With DFT (PBEsol), we obtain for ZrMoZn4 [F-43m] (+1% biaxial strain in the (111) plane) a DOS near E_F (about ±0.2 eV) of 0.455 states/eV per atom, an energy relative to the unstrained structure of 2.662 meV per atom and a mean in-plane stress σ_∥ (positive = tensile) of 2.809 GPa.

Calculations on Ga2S2Te [R3m] with optB86b-vdW yield a DOS near E_F (about ±0.2 eV) of 0.264 states/eV per atom.

With DFT-LDA, we obtain for Sr2Si3Al [P-6m2] (remark: doubtful) a DOS near E_F (about ±0.2 eV) of 0.447 states/eV per atom.

With HSE06 hybrid DFT, we obtain for IrAg2CuAl4 [P3m1] (+0.8% uniaxial strain along [11-20]) a DOS near E_F (about ±0.2 eV) of 0.193 states/eV per atom, an energy relative to the unstrained structure of 0.506 meV per atom and a uniaxial stress σ (positive in tension) of 1.129 GPa.